First-principles data

Crystal, Space group, Case, Functional, Remark, Bulk elastic modulus [GPa], measured
Se, "Pm-3m, No. 221", -, HSE06, -, 82, Se (P3121): bulk modulus 9.097 GPa
V2WMo2, R-3m, -, PBEsol, -, 257, -
RhTi, "Pmma, No. 51", -, PBEsol, -, 208, -
AlSc2Se, "R3m, No. 160", -, PET-MAD-S 1.6 (machine-learned potential), -, 74, -
NbCaB4, "P6/mmm, No. 191", -, r2SCAN, -, 193, -
InGaAl3Sb5, Cm, -, PET-OMat-S+D3(BJ) (machine-learned potential), -, 50, -
C4H20B4I2N2O6, "P-1, No. 2", at 3 GPa, HSE06+D3(BJ), -, 28, -
Al2In3P2As3, "Imm2, No. 44", -, PET-MAD-S 1.6+D3(BJ) (machine-learned potential), -, 66, -
Tl2AuAgTe8, "P-1, No. 2", -, PET-MAD-S 1.6 (machine-learned potential), -, 21, -
Al4InNAs4, "Imm2, No. 44", -, SevenNet-0 (machine-learned potential), -, 62, -
Ta3Ti, "Fm-3m, No. 225", -, AM05, -, 186, -
Li2MgSiTe4, "I-42m, No. 121", -, PET-MAD-S 1.6 (machine-learned potential), -, 28, -
Ag, -, -, PBEsol, -, 119, "bulk modulus 103.6 GPa (single crystal, from (C11+2C12)/3, ultrasonic)"
KTaO3, Pm-3m, started as P4mm, HSE06, -, 214, bulk modulus 230 GPa
Cu3Ag5, "P2/m, No. 10", -, r2SCAN, -, 117, -
PbIn4, "P-3m1, No. 164", -, PBEsol, -, 44, -
ordered CaS0.25Se0.75, "Cmmm, No. 65", -, PET-OMAD-S (machine-learned potential), -, 52, -
TiMnLaGe2, "I-4m2, No. 119", -, MACE-MPA-0 (machine-learned potential), -, 85, -
Ga3LaMg4, "P4/mmm, No. 123", -, PBEsol, -, 54, -
AlNiMoTa, "F-43m, No. 216", -, r2SCAN, -, 196, -
Bi2NiRuTi2, "I-42d, No. 122", -, SevenNet-0 (machine-learned potential), -, 103, -
ZnTiLa2As2O2, "P-4m2, No. 115", -, PBEsol, -, 84, -
AlIn4PSb4, "Imm2, No. 44", -, PET-OMAD-S (machine-learned potential), -, 46, -
Ni2Cu7Sn3, Imm2, -, MACE-MPA-0 (machine-learned potential), -, 120, -
BiAgCa2S4, "P2/m, No. 10", -, PET-MAD-S 1.6 (machine-learned potential), -, 62, -
NiIrCo2, "P4/mmm, No. 123", -, MACE-MPA-0 (machine-learned potential), -, 230, -
AlCa2BaO4F, "I4/mcm, No. 140", -, SevenNet-0 (machine-learned potential), -, 95, -
Ne, P63/mmc, at 1.5 GPa, PET-OMat-S+D3(BJ) (machine-learned potential), doubtful: it relaxed to a cell whose proportions differ from the given one's by over 8%, 27, "Ne (solid, Fm-3m) at ambient pressure: bulk modulus 1.08 GPa"
Al2Ga2As3Sb, "R3m, No. 160", -, PBEsol, -, 64, -
MnRhGa, Pnma, -, SevenNet-l3i5 (machine-learned potential), not the ground state, 120, -
CdGeCl6, "R-3, No. 148", -, optB88-vdW, -, 37, -
Ag2InGaO4, P-3m1, -, PBEsol, -, 135, -